Simulation summary

Formula	Symmetry	Method	Remark	Result
NiTa	Pm-3m, No. 221	SG4	-	volume per atom 14.1 Å3/atom
Ge4SnS2Se3	R-3m	PET-OMat-S (machine-learned potential)	without LO-TO splitting	highest phonon wavenumber at q = 0 (without LO–TO splitting) 227 cm⁻¹